zinc-blende AlAs (F-43m), Ga migration by the interstitial mechanism, path: the lowest for long-range travel, charge +1 by DFT (PBEsol) (remark: not checked against measurements) => ΔP_min, lowest principal value of the transition-state elastic dipole tensor less the orientational average of the ground-state one (P > 0 for expansion) -3.0 eV, second-largest eigenvalue of the migration dipole tensor P_sad − ⟨Pgs⟩, ground state averaged over its orientations, positive sign for dilation 0.3 eV, largest eigenvalue of ΔPij = Pij(saddle) − ⟨Pij(ground state)⟩ averaged over orientations (positive for lattice expansion) 12.4 eV
θ-Al2O3 (C2/m), Si migration by the interstitial mechanism, path: the lowest for long-range travel along one line, charge 0 by hybrid DFT (HSE06) (remark: not checked against measurements) => ΔP_min, lowest principal value of the transition-state elastic dipole tensor less the orientational average of the ground-state one (P > 0 for expansion) -5.4 eV, second-largest eigenvalue of the migration dipole tensor P_sad − ⟨Pgs⟩, ground state averaged over its orientations, positive sign for dilation -1.5 eV, largest eigenvalue of ΔPij = Pij(saddle) − ⟨Pij(ground state)⟩ averaged over orientations (positive for lattice expansion) 3.4 eV
Si₂N₂O (disilicon dinitride oxide) (Cmc2₁, no. 36), Zr interstitial migration, path: the lowest for long-range travel along one line, charge +2 by DFT (PBEsol) (remark: the supercell may bias an open shell's anisotropy; not checked against measurements) => ΔP_min, lowest principal value of the transition-state elastic dipole tensor less the orientational average of the ground-state one (P > 0 for expansion) -1.9 eV, second-largest eigenvalue of the migration dipole tensor P_sad − ⟨Pgs⟩, ground state averaged over its orientations, positive sign for dilation 3.1 eV, largest eigenvalue of ΔPij = Pij(saddle) − ⟨Pij(ground state)⟩ averaged over orientations (positive for lattice expansion) 7.5 eV
alpha-quartz germanium(IV) oxide, K interstitial migration, path: the lowest for long-range travel along one line, charge +1 by DFT (r2SCAN) (remark: not checked against measurements) => ΔP_min, lowest principal value of the transition-state elastic dipole tensor less the orientational average of the ground-state one (P > 0 for expansion) -6.1 eV, second-largest eigenvalue of the migration dipole tensor P_sad − ⟨Pgs⟩, ground state averaged over its orientations, positive sign for dilation 1.2 eV, largest eigenvalue of ΔPij = Pij(saddle) − ⟨Pij(ground state)⟩ averaged over orientations (positive for lattice expansion) 6.3 eV
zincblende gallium monophosphide, Au interstitial migration, path: the lowest for long-range travel, charge -1 by DFT (r2SCAN) (remark: a rival form or path lies close; not checked against measurements) => ΔP_min, lowest principal value of the transition-state elastic dipole tensor less the orientational average of the ground-state one (P > 0 for expansion) -7.0 eV, second-largest eigenvalue of the migration dipole tensor P_sad − ⟨Pgs⟩, ground state averaged over its orientations, positive sign for dilation -2.8 eV, largest eigenvalue of ΔPij = Pij(saddle) − ⟨Pij(ground state)⟩ averaged over orientations (positive for lattice expansion) 6.9 eV
zinc-blende InP (F-43m), Pd migration by the interstitial mechanism, path: the lowest for long-range travel, charge 0 by hybrid DFT (HSE06) (remark: the same calculation in r2SCAN missed its lab check) => ΔP_min, lowest principal value of the transition-state elastic dipole tensor less the orientational average of the ground-state one (P > 0 for expansion) -1.4 eV, second-largest eigenvalue of the migration dipole tensor P_sad − ⟨Pgs⟩, ground state averaged over its orientations, positive sign for dilation 0.4 eV, largest eigenvalue of ΔPij = Pij(saddle) − ⟨Pij(ground state)⟩ averaged over orientations (positive for lattice expansion) 2.4 eV
zinc-blende SiGe (F-43m), Mn migration by the interstitial mechanism, an ordered alloy, path: the lowest for long-range travel, charge 0 by hybrid DFT (HSE06) (remark: an unconfirmed saddle; not checked against measurements) => ΔP_min, lowest principal value of the transition-state elastic dipole tensor less the orientational average of the ground-state one (P > 0 for expansion) 1.6 eV, second-largest eigenvalue of the migration dipole tensor P_sad − ⟨Pgs⟩, ground state averaged over its orientations, positive sign for dilation 2.3 eV, largest eigenvalue of ΔPij = Pij(saddle) − ⟨Pij(ground state)⟩ averaged over orientations (positive for lattice expansion) 4.7 eV
cubic BAs (F-43m), S migration by the interstitial mechanism, path: the lowest for long-range travel, charge 0 by DFT (PBEsol) (remark: an unconfirmed saddle; not checked against measurements) => ΔP_min, lowest principal value of the transition-state elastic dipole tensor less the orientational average of the ground-state one (P > 0 for expansion) -12.8 eV, second-largest eigenvalue of the migration dipole tensor P_sad − ⟨Pgs⟩, ground state averaged over its orientations, positive sign for dilation 4.2 eV, largest eigenvalue of ΔPij = Pij(saddle) − ⟨Pij(ground state)⟩ averaged over orientations (positive for lattice expansion) 15.6 eV
wurtzite BeO (P63mc), Ca migration by the vacancy mechanism, path: the lowest for long-range travel within one plane, on Be's site, paired with a vacancy of Be, charge -2 by DFT (PBEsol) (remark: a rival form or path lies close; not checked against measurements) => ΔP_min, lowest principal value of the transition-state elastic dipole tensor less the orientational average of the ground-state one (P > 0 for expansion) -5.6 eV, second-largest eigenvalue of the migration dipole tensor P_sad − ⟨Pgs⟩, ground state averaged over its orientations, positive sign for dilation 3.7 eV, largest eigenvalue of ΔPij = Pij(saddle) − ⟨Pij(ground state)⟩ averaged over orientations (positive for lattice expansion) 6.6 eV
sphalerite (zinc monosulfide), Cl interstitial migration, path: the lowest for long-range travel, charge -1 by DFT (PBEsol) (remark: not checked against measurements) => ΔP_min, lowest principal value of the transition-state elastic dipole tensor less the orientational average of the ground-state one (P > 0 for expansion) -10.7 eV, second-largest eigenvalue of the migration dipole tensor P_sad − ⟨Pgs⟩, ground state averaged over its orientations, positive sign for dilation -6.0 eV, largest eigenvalue of ΔPij = Pij(saddle) − ⟨Pij(ground state)⟩ averaged over orientations (positive for lattice expansion) 7.8 eV
tetragonal rutile tin(IV) oxide, Ar interstitial migration, path: the lowest for long-range travel along one line, charge 0 by hybrid DFT (HSE06) (remark: not checked against measurements) => ΔP_min, lowest principal value of the transition-state elastic dipole tensor less the orientational average of the ground-state one (P > 0 for expansion) -0.3 eV, second-largest eigenvalue of the migration dipole tensor P_sad − ⟨Pgs⟩, ground state averaged over its orientations, positive sign for dilation 1.1 eV, largest eigenvalue of ΔPij = Pij(saddle) − ⟨Pij(ground state)⟩ averaged over orientations (positive for lattice expansion) 3.7 eV
cubic boron nitride, Sn interstitial migration, path: the lowest for long-range travel, charge +2 by DFT (PBEsol) (remark: a rival form or path lies close; not checked against measurements) => ΔP_min, lowest principal value of the transition-state elastic dipole tensor less the orientational average of the ground-state one (P > 0 for expansion) -34.3 eV, second-largest eigenvalue of the migration dipole tensor P_sad − ⟨Pgs⟩, ground state averaged over its orientations, positive sign for dilation 6.7 eV, largest eigenvalue of ΔPij = Pij(saddle) − ⟨Pij(ground state)⟩ averaged over orientations (positive for lattice expansion) 39.6 eV
zircon (ZrSiO₄), Cu interstitial migration, path: the lowest for long-range travel along one line, charge +2 by DFT (PBEsol) (remark: the supercell may bias an open shell's anisotropy; not checked against measurements) => ΔP_min, lowest principal value of the transition-state elastic dipole tensor less the orientational average of the ground-state one (P > 0 for expansion) -0.8 eV, second-largest eigenvalue of the migration dipole tensor P_sad − ⟨Pgs⟩, ground state averaged over its orientations, positive sign for dilation 1.4 eV, largest eigenvalue of ΔPij = Pij(saddle) − ⟨Pij(ground state)⟩ averaged over orientations (positive for lattice expansion) 1.5 eV
hcp cobalt metal, vacancy-assisted diffusion of substitutional W on Co sites, path: the lowest for long-range travel by RPBE (remark: this method missed its lab check) => ΔP_min, lowest principal value of the transition-state elastic dipole tensor less the orientational average of the ground-state one (P > 0 for expansion) -2.3 eV, second-largest eigenvalue of the migration dipole tensor P_sad − ⟨Pgs⟩, ground state averaged over its orientations, positive sign for dilation 1.9 eV, largest eigenvalue of ΔPij = Pij(saddle) − ⟨Pij(ground state)⟩ averaged over orientations (positive for lattice expansion) 5.7 eV
fcc nickel, He interstitial migration, path: the lowest for long-range travel by RPBE (remark: this method missed its lab check) => ΔP_min, lowest principal value of the transition-state elastic dipole tensor less the orientational average of the ground-state one (P > 0 for expansion) -1.3 eV, second-largest eigenvalue of the migration dipole tensor P_sad − ⟨Pgs⟩, ground state averaged over its orientations, positive sign for dilation -0.4 eV, largest eigenvalue of ΔPij = Pij(saddle) − ⟨Pij(ground state)⟩ averaged over orientations (positive for lattice expansion) 0.9 eV
rock-salt TaC (Fm-3m), N migration by the interstitial mechanism, path: the lowest for long-range travel by DFT (PBEsol) (remark: not checked against measurements) => ΔP_min, lowest principal value of the transition-state elastic dipole tensor less the orientational average of the ground-state one (P > 0 for expansion) -6.6 eV, second-largest eigenvalue of the migration dipole tensor P_sad − ⟨Pgs⟩, ground state averaged over its orientations, positive sign for dilation -0.3 eV, largest eigenvalue of ΔPij = Pij(saddle) − ⟨Pij(ground state)⟩ averaged over orientations (positive for lattice expansion) -0.3 eV